DFT results

formula & symmetry & system & method & remark & surface formation energy [J/m^2] \\
\hline
Na$_2$TlPS$_4$(100) surface & I$\bar{4}$2m & film 14.1 angstroms in thickness & GGA-PBEsol & - & 0.25 \\
In$_4$GeS$_3$(100) surface & I4/mmm & film 5.6 angstroms in thickness & GGA-PBEsol & - & 0.32 \\
MgZn$_2$F$_6$(10$\bar{1}$0) surface & P$\bar{3}$1m & film 17.7 angstroms in thickness & GGA-PBEsol & - & 0.73 \\
La2Ti2O7 & C2/m & (110) surface, 5.8 Å film & MACE-MPA-0 (machine-learned potential) & - & 0.82 \\
IrIn3 & Pnma & (110) surface, 5.5 Å film & PET-OMAD-S (machine-learned potential) & - & 0.90 \\
alpha-CsReO4 & I41/amd & (001) surface, 7.3 Å film & LDA & - & 0.22 \\
LiBa$_2$AlS$_4$(100) surface & P2$_1$/m & film 13.7 angstroms in thickness & optB88-vdW & doubtful: it includes the strain energy of another functional's geometry & 0.78 \\
SrLaCuTe$_3$(010) surface & P2$_1$/m & film 8.7 angstroms in thickness & r2SCAN+D3(BJ)-ATM & - & 0.66 \\
Y$_4$Ru$_3$Ni(100) surface & I4/mmm & film 4.7 angstroms in thickness & GGA-PBEsol & - & 1.40 \\
Rb2ZrCl4Br2 & I4/m & (101) surface, 11.9 Å film & HSE06 & - & 0.05 \\
W$_4$Mo$_3$(001) surface & C2/m & film 15.6 angstroms in thickness & BEEF-vdW & doubtful: it includes the strain energy of another functional's geometry & 3.87 \\
TiTa$_4$W$_5$(110) surface & P4/mmm & film 6.8 angstroms in thickness & EAM (force field) & - & 2.13 \\
Ga3Al2P3Sb2 & R3m & (11-20) surface, 8.1 Å film & HSE06 & doubtful: it includes the strain energy of another functional's geometry & 0.58 \\
Ca3Ir2Zn3 & Cmcm & (001) surface, 7.4 Å film & r²SCAN & - & 0.87 \\
UReB$_4$(010) surface & Cmmm & film 9.3 angstroms in thickness & PET-OMat-S (machine-learned potential) & - & 2.49 \\
L21 GdPd$_2$In(110) surface & - & film 9.5 angstroms in thickness & HISS & doubtful: it includes the strain energy of another functional's geometry & 0.91 \\